Calculated properties

[transition-state theory on rev-vdW-DF2//r2SCAN+rVV10] methyl-terminated amorphous SiO2 with residual OH (2.8 Si-CH3 and 1.4 OH per nm²), a model of SiOCH, WF6 adsorbed, 1.45 nm² of surface per supercell (remark: not checked against measurements; one patch of a glass that a learned potential made; the slab may have a lower form): log10(k_des/s⁻¹) for molecular desorption at 150 °C = 12.4
[r2SCAN+rVV10] AlMe3 adsorbed on GaN(0001), with NH2 on three in four of the top Ga atoms and NH3 on the rest, molecular adsorption, coverage 0.95 nm⁻² (remark: not checked against measurements; the slab has an unscreened polarization field): energy of adsorption from one-half of an isolated hexamethyldialuminum molecule = -0.59 eV
[PBEsol ΔSCF on r2SCAN+rVV10 geometries] clean (100) surface of silicon with p(2×2) ordering of buckled dimers, C atom (bonded to O and Co, and to Si of the surface) of intact adsorbed Co(CO)3(NO), surface coverage 0.85 nm⁻² (remark: not checked against measurements; less sure, as electrons probably drifted into a level that the hole pulls down): C 1s core-level shift (CLS) from the C with O and Co as bonded neighbors in an isolated Co(CO)3(NO) molecule = -2.68 eV
[a collision-limit estimate on ωB97M-V//PBE0-D3(BJ) with Lindemann falloff] gas-phase reaction CH3I → CH3 + I (remark: not checked against measurements): log₁₀ kub (s⁻¹), upper bound at T = 300 °C and p(N2) = 100 Pa = -8.7
[DD-RSH-CAM] HfZrO4 (hafnium zirconate) (space group #4), La substitutional on Hf, ordered alloy (remark: less sure for a partly filled d or f shell; this method missed its lab check): (+1/-1) level relative to the valence band maximum = 1.63 eV, (+1/-1) level's depth below the conduction band minimum = 5.11 eV
[harmonic transition-state theory on RPBE//rev-vdW-DF2] dissociation of adsorbed Al(CH3CH(CH2)CH3)3I into adsorbed Al(CH3CH(CH2)CH3)3 and I on Al-terminated Al3Ta(110) (remark: only an estimate, as no saddle converged): log10 kf(200 °C) in s⁻¹ = 10.4, log10 kf(300 °C) in s⁻¹ = 10.8, log10 kf(400 °C) in s⁻¹ = 11.2, common logarithm of the rate constant of the back reaction in s⁻¹ per site, at 300 °C and unit coverages = 13.1
[DFT-LDA] Zn and V co-doped wurtzite AlN (16.7% and 8.33% of cation sites, respectively), no applied stress, one SQS realization with cell contents Al36Zn8V4N48, uniformly poled (one domain) (remark: not checked against measurements; the gap is narrow, which makes responses unsure): piezoelectric tensor component e33 = 1.55 C/m2, piezoelectric tensor component e31 = -0.55 C/m2, piezoelectric tensor component e15 = -0.27 C/m2, e31,f piezoelectric coefficient of a substrate-clamped film = -1.10 C/m2
[PBE0-D3(BJ)//ωB97X-D3(BJ)] gas-phase dissociation Mn(MeCp)(CO) → Mn(MeCp) + CO (remark: not checked against measurements): bond strength (BDE, 0 K) = 0.81 eV
[r2SCAN+rVV10] Mo-site Al in free-standing 2H-MoSe2 single layer (remark: such values missed their lab check): (-1/-2) level relative to the valence band maximum = 1.72 eV, (-1/-2) level's depth below the conduction band minimum = -0.15 eV, absolute (-1/-2) transition level (vacuum level = 0) = -3.86 eV
[r2SCAN-D4/SMD//B3LYP-D4 with no outer waters] aqueous conversion of [Ru(H2P2O7)(H2O)5]⁺ (octahedral, doublet, ligand bound by 1 phosphoryl O, protonated at phosphoryl O ×2) to [Ru(H2P2O7)(H2O)4]⁺ (octahedral, doublet, ligand bound by 2 phosphoryl O, protonated at phosphoryl O ×2), balanced by liquid water; ligand, in any protonation state: pyrophosphate (remark: not checked against measurements): standard-state Gibbs free energy change (25 °C) = -11.0 kJ/mol
[RPBE//rev-vdW-DF2] MoBr2* → MoBr* + Br* on O-precovered, Si-terminated tetragonal MoSi2(112) (12.1 O/nm²), slab area 1.24 × 10⁻¹⁴ cm² per cell (remark: the surface itself rearranges; a bond is so stretched that an adsorbate may be little more than its pieces; the layer has a lower arrangement that the search missed; the saddle has no imaginary mode on a rigid slab; may include a further rebuilding of the surface): ETS − EIS, with the adsorbed reactant as initial state = 0.90 eV
[LAK on r2SCAN geometries] a-In-Ga-O (cation ratio In:Ga = 2:1), Ga atom (bonded to 6 O; 3.47 Å from the defect) at interstitial H (charge -1; as H on metal; nearest metals In at 1.9 Å, Ga at 2.4 Å, In at 2.6 Å, Ga at 2.9 Å and In at 3.0 Å) (remark: such values missed their lab check; a learned potential made the glass; usually not the lowest form at this charge): C_Q (e²qQ/h) of ⁷¹Ga = 16.8 MHz
[r²SCAN] Cu (space group Fm-3m), Ta on Cu's site at the coherent twin boundary on (111) (remark: not checked against measurements): ΔE_seg (site adjacent to the fault plane, nearest position, negative = segregation favored) = 0.052 eV, ΔE_seg (most favorable site near the fault, negative = segregation favored) = -0.012 eV
[optB88-vdW//r2SCAN+rVV10] Mo native oxide, modeled as a-MoO3 with 4.1 OH/nm², MoCl5 adsorbed on a full inhibitor layer of aniline (bound by aniline + OH* → C6H6N* + H2O; 2.7 per nm²), less one molecule per cell,, 1.46 nm² of surface per supercell (remark: not checked against measurements; one patch of a glass that a learned potential made): energy change on adsorption of the intact molecule (negative if bound) = -1.90 eV
[HSE06 on r2SCAN geometries] 4H-SiC (space group P6₃mc) in which In replaces 2.78% of the C atoms (1.3×10²¹ cm⁻³), neutral dopant in a periodic supercell, hexagonal site with 4 Si neighbors, undoped r2SCAN lattice parameters, 3m site symmetry, without SOC (remark: not checked against measurements; another form is close in energy, and other methods may prefer it): doping-induced shift of the lowest level of the split valence band edge (majority spin) = -0.192 eV, share of the majority-spin VBM spectral weight carried by the lowest split level = 80 %, doping-induced shift of the second-lowest level of the split valence band edge (majority spin) = 1.903 eV, majority-spin spectral weight of the second-lowest level of the split valence band edge = 11 %
[DFT-LDA] HfO2 (polar orthorhombic, Pca2_1) co-doped with La on 12.5% and Ti on 6.25% of cation sites, with charge-compensating vacancies on 3.12% of the O sublattice, no applied stress, random alloy modelled by one Hf26La4Ti2O62 SQS, single-domain, axis convention: 1 the longest axis, 3 parallel to P on the fluorite-referenced branch (remark: not checked against measurements; the polar phase is strongly distorted; uncertain, as one strain is very soft; functionals disagree widely): piezoelectric charge constant d33 = -0.6 pm/V
[HSE] ferroelectric orthorhombic zirconium oxide, C substitutional on Zr (remark: the carriers may be the host's own; a charge may not be stable; the host's gap may be too narrow): (+4/+2) level relative to the valence band maximum = 0.82 eV, (+4/+2) level's depth below the conduction band minimum = 4.71 eV, (+2/0) level relative to the valence band maximum = 1.00 eV, (+2/0) level's depth below the conduction band minimum = 4.53 eV
[LAK on r2SCAN geometries] amorphous In-Ga-Zn oxide (In:Ga:Zn = 1:3:2), Zn atom (bonded to 4 O; 3.60 Å from the defect) (the higher in coupling of 2 such) at an O vacancy (charge +2; the missing O was bonded to 2 In and 1 Zn; nearest metals In at 2.2 Å, In at 2.5 Å, Zn at 2.7 Å, Ga at 3.4 Å and Ga at 3.5 Å) (remark: such values missed their lab check; a learned potential made the glass; includes a lasting rearrangement of the glass): zinc-67 quadrupolar coupling C_Q = 28.7 MHz
[r2SCAN+rVV10] 5-atom Ni cluster on a single sheet of h-BN, energetically best arrangement flat on the substrate: minimum Ni–Ni distance within the cluster = 2.25 Å, d_min to surface N = 2.05 Å, cluster net charge from Bader analysis = 0.36 e, net spin magnetisation of the cluster by Hirshfeld partitioning = 4.1 μ_B, adhesion energy relative to the free cluster frozen in its supported geometry (positive = bound) = 1.10 eV
[PBE0-D3(BJ)//ωB97X-D3(BJ)] gas-phase ion-pair formation e⁻ + CoCp(PH3) → CoCp⁻ + PH3⁺ + e⁻ (remark: not checked against measurements; a structure keeps a stray imaginary mode): Eth (thermochemical, 0 K) = 10.52 eV
[r2SCAN with semicore states] amorphous InGaZnO_x (In/Ga/Zn molar ratio 5/1/3), Zn atom (bonded to 4 O at 1.92 to 2.10 Å), undefected host, quenched structure no. 2 (remark: such values missed their lab check; a learned potential made the glass): zinc-67 quadrupolar coupling C_Q = 25.6 MHz
[PBE0-D3(BJ)//ωB97X-D3(BJ)] the gas-phase dissociative electron attachment e⁻ + Mg(OH)(OEt) → Mg(OEt) + OH⁻ (remark: not checked against measurements): Eth (thermochemical, 0 K) = 2.80 eV
[vdW-DF2] H2O adsorbed on Mo(110), with half a layer of O in threefold hollows (2×1), coverage 0.89 per nm², intact: closest bonding distance of adsorbate O to surface Mo = 2.44 Å
[LAK on r2SCAN geometries] amorphous In2O3, O atom (bonded to 3 In; to 4 In without the defect; 3.58 Å from the defect) at an O vacancy holding one H (charge -1; as H on metal; the missing O was bonded to 3 In; nearest metals In at 1.8 Å, In at 1.9 Å, In at 2.2 Å, In at 3.5 Å and In at 3.5 Å) (remark: such values missed their lab check; a learned potential made the glass; it may ionize in a larger cell; metals trap two of the electrons, and in HSE06 such forms are almost never as stable as charge +1): C_Q(¹⁷O) = 3.34 MHz
[r2SCAN+rVV10//rev-vdW-DF2] reaction AlH(CH3)2* → Al(CH3)2* + H* on Al-terminated θ-CuAl2(001) precovered with 2.2 acac per nm², 1.83 nm² cell, acac: acetylacetonate (remark: the same calculation in rev-vdW-DF2 missed its lab check on clean surfaces' barriers; the surface itself rearranges; the layer has a lower arrangement that the search missed; counts from the reactant's rearranged layer): Ea,rev (from separately adsorbed products) = 0.46 eV
[r2SCAN on r2SCAN+rVV10 geometries] free-standing (001) slab of polar orthorhombic (Pca21) Hf0.5Zr0.5O2 with 6 cation layers, polar axis c, Hf and Zr in alternate planes, 1×2 cell, with 2 × (OH⁻ added on the positive face and H⁺ added on the negative face), doped with 1 Ge for Hf per 53 Å² cell, dopants in the outermost cation layer at the polarization's positive face (remark: not checked against measurements): E_sol (from rutile GeO2, releasing m-HfO2) = -0.410 eV per Ge
[r2SCAN-D4/SMD//B3LYP-D4] the aqueous cleavage of the Si-N bond of Si(NH2)2F-N(SiH3)2 (a cluster model of silicon nitride) by H3PO4, 3 further explicit waters, etchant at 1 mol/L, associative path (remark: this method missed its lab check; in ωB97M-V/SMD it lies below a neighboring minimum, so is no barrier from that side): ΔG(TS4) vs. separated reactants (H transfer, 25 °C) = -77.2 kJ/mol
[RPBE//rev-vdW-DF2] dissociation of Al(N(CH3)2)2F* into Al(N(CH3)2)F* and N(CH3)2* on Al-terminated γ-TiAl(110): ETS − EIS, with the adsorbed reactant as initial state = 0.96 eV, ETS relative to the gas-phase reactant = -0.61 eV
[r2SCAN+rVV10] rutile TiO2 with 1 Er for Ti and 1 Ta for Ti in 8 formula units, lowest arrangement found, stress-free, space group Cm, the ideal rutile cell's axes a ≤ b (remark: not checked against measurements; undoped rutile TiO2 comes out much too soft; includes local shifts around the defects): polar displacement parallel to a averaged over titanium sites = 0.030 Å, avg. Ti polar shift ∥ b = 0.030 Å, mean polar displacement Δ_Ti along c = 0.004 Å
[r2SCAN + a Boltzmann size-effect model] Pt8Ti (space group #139), single-crystalline, (001) top surface, in-plane current with I ⟂ [100], specularity parameter p = 0 at all surfaces (remark: not checked against measurements; its bulk resistivity comes from a calculation that missed its lab check): 295 K resistivity of a square nanowire, 5 nm × 5 nm cross-section = 27.7 uOhm cm, 295 K resistivity of a square nanowire, 10 nm × 10 nm cross-section = 20.4 uOhm cm, 295 K resistivity of a square nanowire, 20 nm × 20 nm cross-section = 16.6 uOhm cm
[r²SCAN] O-vacancy defect with NH added, near the a-HfO2/a-In2O3 heterointerface, 1.3 Å from interface 1 on the amorphous In2O3 side (remark: one site in one model; one charge is only metastable; the glass itself may hold the carrier; its depth differs with its charge; the same calculation in HSE06 missed its lab check): Et − Ev (+2/+1), a-In2O3 = 1.16 eV
[scalar-relativistic CCSD(T)] Ne + Kr system (two neutral atoms in free space), zero of energy at infinitely separated atoms, lowest electronic state obtained (remark: the same calculation in r2SCAN missed its lab check on noble gases' repulsion below 80 eV): interaction energy at a separation of 1 Å = 64.76 eV, interaction energy at a separation of 1.1 Å = 44.52 eV, interaction energy at a separation of 1.2 Å = 31.94 eV, interaction energy at a separation of 1.3 Å = 23.48 eV, interaction energy at a separation of 1.4 Å = 17.31 eV, interaction energy at a separation of 1.5 Å = 12.62 eV